Calculated properties

r2SCAN+U run on MnCr3P6Te2O24 (space group P1) finished: ΔE_hull = 95 meV atom⁻¹, mass density = 3.80 g cm⁻³, SOC-corrected formation energy = -2.158 eV per atom
r2SCAN+rVV10 run on C15H10N2O2S (space group Cc) finished: mean C Bader volume = 10.3 Å^3, mean H Bader volume = 6.2 Å^3, mean O Bader volume = 16.2 Å^3, mean N Bader volume = 14.8 Å^3, mean S Bader volume = 27.4 Å^3
DFT (r2SCAN) run on Ba2Au4Zn3Bi (space group P-4m2) finished: shortest Au–Zn distance = 2.57 angstrom, shortest Au–Bi distance = 2.89 angstrom, shortest Ba–Au distance = 3.49 angstrom
r2SCAN+rVV10 run on Cs2HgSe2 (space group Pbam) finished: me* = 0.53 mₑ
r2SCAN+rVV10 run on Cs2SrPbBr6 (space group P4/mmm) finished: electron effective mass for density of states calculations = 1.4 mₑ, electron effective density of states (Nc) at room temperature = 4.2e+19 per cm³, E_CB2 − E_CB1 = 0.00 eV, hole mass = 0.28 mₑ, mdh* = 0.38 mₑ, effective density of states at the valence band edge at room temperature = 5.8e+18 per cm³
DFT (r2SCAN) run on Ag2Au4Zn5 (space group C2/m) finished: Vzz(Ag) = 4.50 ×10²¹ V/m², EFG asymmetry (Ag) = 0.72
r2SCAN+U run on LaCrO3 (space group Pm-3m) finished: me* = 0.65 mₑ
r2SCAN+rVV10 run on WTeSe (space group P-3m1) finished: W 5d orbital occupancy per atom = 5.1, W 5d-band center vs. VBM (occupied states) = -2.96 eV, Te 5s orbital occupancy per atom = 1.8, Te 5s-band center vs. VBM (occupied states) = -11.43 eV, Te 5p orbital occupancy per atom = 4.1, Te 5p-band center vs. VBM (occupied states) = -3.37 eV
r2SCAN+U run on Na2LiUCl6 (space group R3) finished: spontaneous magnetization = 0.14 T
DFT (r2SCAN) run on Sc3Am(BO3)4 (space group C2) finished: electron effective mass for density of states calculations = 21 mₑ, electron effective density of states (Nc) at room temperature = 2.4e+21 per cm³, energy difference from the first conduction band to the next with the same spin = 2.86 eV, energy of the opposite-spin conduction band minimum above the CBM = 2.56 eV, mdh* = 19 mₑ, effective density of states at the valence band edge at room temperature = 2.1e+21 per cm³
DFT (r2SCAN) run on LiCdF4 (space group P-1) finished: shortest Li–F distance = 1.86 angstrom, closest F–F contact distance = 1.99 angstrom, shortest Cd–F distance = 2.21 angstrom
r2SCAN+rVV10 run on Tl2CdBr2F2 (space group I4/mmm) finished: shortest Cd–F distance = 2.28 angstrom, shortest Cd–Br distance = 2.71 angstrom, shortest Tl–F distance = 3.00 angstrom
DFT (r2SCAN) run on La2ScGa (space group P2_1/m) finished: La 5d orbital occupancy per atom = 2.4, EF-referenced center of mass of the occupied La 5d partial DOS = -1.29 eV, La 4f orbital occupancy per atom = 0.1, EF-referenced center of mass of the occupied La 4f partial DOS = -0.81 eV, Sc 3d orbital occupancy per atom = 1.6, EF-referenced center of mass of the occupied Sc 3d partial DOS = -0.96 eV
r2SCAN+rVV10 run on ReSbOF9 (space group P2_1/c) finished: average Re Bader charge = 3.02 e, average Sb Bader charge = 3.38 e, average O Bader charge = -0.61 e, average F Bader charge = -0.64 e
r2SCAN+U run on Na3LiMn2O6 (space group C2/m) finished: me* = 2.20 mₑ
hybrid DFT (HSE06) run on Ag2MgPdF6 (space group C2/m) finished: calculated minimum direct band gap = 3.29 eV, calculated band gap including spin-orbit coupling = 3.19 eV